Simulation summary

MoW3O8F8 (Imm2) was studied in rev-vdW-DF2 (remark: doubtful), where its hole eff. mass (directional harmonic avg.) equals 1.750 m0.
Within N12, Bi3SbS6 (Cmc21) is found to have a hole eff. mass (directional harmonic avg.) of 1.513 m0.
Within PBEsol+D3, SrAu2SiSe4 (I222) is found to have a hole eff. mass (directional harmonic avg.) of 0.491 m0.
Within HSEsol, Na2LaSbS4 (P2/m) is found to have a hole eff. mass (directional harmonic avg.) of 0.456 m0, a VRH shear modulus G of 27.06 GPa, a Young's modulus E in the Hill approximation of 67.72 GPa, a highest Gamma-point phonon wavenumber of the calculated cell of 275.1 cm-1, a VRH Poisson's ratio of 0.251 and a longitudinal wave velocity of the polycrystalline aggregate of 4.610 km s⁻¹.
Mg2HgSe3 (Cc) was studied in DFT (LDA), where its hole eff. mass (directional harmonic avg.) equals 0.330 m0.
Within optB88-vdW, Ge2BiSb3Te8 (Pm) is found to have a hole eff. mass (directional harmonic avg.) of 0.104 m0.
Ba4GeTeIBr (P2/m) was studied in DFT-r2SCAN (remark: doubtful: the gap is so narrow that the bands may be inverted), where its hole eff. mass (directional harmonic avg.) equals 0.505 m0.
Within r²SCAN+D3(BJ), InGa5Se2S4 (Cm) is found to have a hole eff. mass (directional harmonic avg.) of 0.401 m0.
A 2D form of SiSe2 (P-4m2) (3L) was studied in rVV10, where its hole eff. mass (directional harmonic avg.) equals 0.531 m0.
Within PBEsol+D3(BJ), ordered Ga0.2Al0.8N (I-4) (remark: doubtful) is found to have a hole eff. mass (directional harmonic avg.) of 0.643 m0.
Within HISS, MgMn2Cl6 (C2/m) (remark: not the ground state; doubtful) is found to have a hole eff. mass (directional harmonic avg.) of 2.336 m0.
Within DFT (LDA), B4TeSe3S4 (P1) is found to have a hole eff. mass (directional harmonic avg.) of 0.519 m0.